MoO((CH3)3CN)* → MoO* + (CH3)3CN* on the Mo(321) surface by harmonic transition-state theory on optB88-vdW//rev-vdW-DF2 (remark: the same calculation in rev-vdW-DF2 missed its lab check on barriers) -> 200 °C forward rate constant, log10(k/s⁻¹) 5.3, 300 °C forward rate constant, log10(k/s⁻¹) 6.7, 400 °C forward rate constant, log10(k/s⁻¹) 7.6, log10 of the site-normalized backward rate constant in s⁻¹ at unit coverages, 300 °C 6.4
the reaction CCOH* → CCO* + H* on Ir(211) by harmonic transition-state theory on r²SCAN+rVV10//rev-vdW-DF2 (remark: the same calculation in rev-vdW-DF2 missed its lab check on barriers) -> 200 °C forward rate constant, log10(k/s⁻¹) 2.3, 300 °C forward rate constant, log10(k/s⁻¹) 4.2, 400 °C forward rate constant, log10(k/s⁻¹) 5.5, log10 of the site-normalized backward rate constant in s⁻¹ at unit coverages, 300 °C 1.0